First-principles data

Task: estimate the optB88-vdW result for the neutral Va_Li defect (site 2 of 2) in IrMgLi₂O₄ in P2/m, monoclinic (calculated in a cell of 32 atoms).
Answer: density of states N(E) averaged over approximately E_F ± 0.4 eV 0.464 states/eV per atom, spin polarization around the Fermi energy -21.96 %, total magnetic moment per cell 3.089 μ_B and maximum spin magnetic moment on a single atom 0.431 μ_B

Task: estimate the r²SCAN+SOC result for fluorite-type In₂Pt (remark: doubtful: it includes the strain energy of another functional's geometry).
Answer: formation energy -0.59 eV atom⁻¹

Task: estimate the HSE06 result for an Al₂MoTi(100) slab in Imm2, orthorhombic (film thickness 12.2 Å).
Answer: density of states N(E) averaged over approximately E_F ± 0.2 eV 0.442 states/eV per atom

Q: What does PBEsol+DMFT give for SnNbZr in I4/mmm, tetragonal?
A: The maximum long-time d-shell magnetic moment in the paramagnetic phase is 0.104 μ_B, the instantaneous d-shell moment (maximum over sites) is 1.729 μ_B and the mass enhancement m*/m is 1.062.

Task: estimate the LDA result for a Zn₂Ag₂Ca(100) slab in I4/mmm, tetragonal (film thickness 8.3 Å) (remark: doubtful: it includes the strain energy of another functional's geometry).
Answer: γ_surf 1.02 J/m2

Q: What does r²SCAN+rVV10 give for the (11-20) surface of SrGaSi in P-6m2 (22.9 Å film)?
A: The density of states N(E) averaged over approximately E_F ± 0.2 eV is 0.315 states/eV per atom.

Q: What does SevenNet-0 (machine-learned potential) give for ordered Cu₂Zn₀.₅Hg₀.₅SnSe₃Te in Cm, monoclinic?
A: The formation energy is -0.31 eV atom⁻¹.

Task: estimate the vdW-DF-cx result for an Ir₆VTi₅(001) slab in Immm, orthorhombic (film thickness 18.2 Å).
Answer: density of states N(E) averaged over approximately E_F ± 0.2 eV 0.891 states/eV per atom

Task: estimate the MACE-MPA-0 (machine-learned potential) result for Co₂Mo in P6₃/mmc, hexagonal.
Answer: lowest zone-centre optic mode frequency (negative when imaginary) 68.91 1/cm

Q: What does HSE06 give for a neutral Ag vacancy (site 3 of 7) in AuAg14Zn in Amm2 (32-atom cell)?
A: The density of states N(E) averaged over approximately E_F ± 0.4 eV is 0.206 states/eV per atom.

Task: estimate the vdW-DF-cx result for the Cr_Ti defect in 1T-TiTe₂ (1 in every 9 substituted).
Answer: density of states N(E) averaged over approximately E_F ± 0.4 eV 0.488 states/eV per atom, spin polarization around the Fermi energy 4.14 %, total magnetic moment per cell 2.765 μ_B and maximum spin magnetic moment on a single atom 2.740 μ_B

Q: What does PBEsol give for the In_Ta defect in orthorhombic TaLaO₄ (1 in every 4 substituted)?
A: The substitutional energy is 9.23 eV.